Calculated properties

Crystal & Symmetry & Theory & Result \\
\hline
CsC2N3 & P1 & r2SCAN+rVV10 & G 13 GPa; Young's modulus 33 GPa \\
Ni4BeAl2Si3 & P3m1 & GGA-PBEsol & mass density 5.24 g/cm^3; DOS(EF) 0.22 per eV per atom \\
FeZrF6 & P-1 & a test of r2SCAN+U's magnetic order (no splitting calculated) & HSE06-calculated average altermagnetic (AM) splitting of opposite-spin bands 0.000 eV \\
Ca2AuBi & P21/m & r2SCAN+rVV10 & total magnetic moment per atom 0.00 Bohr magnetons per atom \\